Simulation summary

1. CaB2GeO6 in R-3: r2SCAN meta-GGA bulk modulus 143 GPa
2. Cr3Si-type PtV3, +0.8% equibiaxial strain in (001): MEAM (force field) energy relative to the unstrained cell 1.721 meV/atom, mean in-plane stress, positive in tension 2.427 GPa
3. AlBP2 in #160, +1% uniaxial deformation along [0001]: r²SCANh volume 16.0 Å³ per atom
4. In2MgS3Se in #1, +2.4% uniaxial deformation along [100]: SevenNet-0 (machine-learned potential) volume 27.3 Å³ per atom